At the r2SCAN level, TiNb2Au2 (I4mm) shows a ρ(300 K) for 8 nm × 8 nm wire from r2SCAN of 42.4 micro-ohm cm. According to r2SCAN, rock-salt NbC (Fm-3m) has a ρ(300 K) for 8 nm × 8 nm wire from r2SCAN of 28.3 micro-ohm cm. According to r2SCAN, hexagonal PtPb has a ρ(300 K) for 8 nm × 8 nm wire from r2SCAN of 24.1 micro-ohm cm. According to r2SCAN, LiCa2Al3 (R-3m) has a ρ(300 K) for 8 nm × 8 nm wire from r2SCAN of 27.8 micro-ohm cm. According to r2SCAN, ZrPtAl (P-62m) has a ρ(300 K) for 8 nm × 8 nm wire from r2SCAN of 38.5 micro-ohm cm. At the r2SCAN level, Sc2TcCu (P4/mmm) shows a ρ(300 K) for 8 nm × 8 nm wire from r2SCAN of 16.7 micro-ohm cm. At the r2SCAN level, Hf2CuAl5 (P4/mmm) shows a ρ(300 K) for 8 nm × 8 nm wire from r2SCAN of 27.8 micro-ohm cm. At the r2SCAN level, MoAlB MAB phase (Cmcm) shows a ρ(300 K) for 8 nm × 8 nm wire from r2SCAN of 24.3 micro-ohm cm.